ZrS$_2$, 2D sheet / r2SCAN meta-GGA / minimum optical phonon frequency ω$_{min}$ at the Γ point (imaginary modes negative) 157.3 1/cm
TiGe$_3$O$_8$ (C2/m) / GGA-PBE / minimum optical phonon frequency ω$_{min}$ at the Γ point (imaginary modes negative) 109.7 1/cm